According to MPB, on r2SCAN+rVV10 with the gap of HSE06, AsCuS2 in Pnma, No. 62 has a min. pitch of two adjacent waveguides operating at 1550 nm of 959 nm.